{"compound": "free-standing wz-ZnO(10-10) (bulk space group P6_3mc, thickness of 6 cation layers)", "system": "2×1 cell, with 1 × (O replaced by 2 Cl) on each face per 34 Å² cell", "method": "r2SCAN+rVV10", "remark": "not checked against measurements", "σ_surf along the 6.46 Å cell vector (tension-positive convention) [N/m]": -0.20, "surface stress ⊥ 6.46 Å cell edge (+ tensile, − compressive) [N/m]": -1.37, "absolute in-plane shear surface stress parallel to the 6.46 Å cell edge [N/m]": 0.11}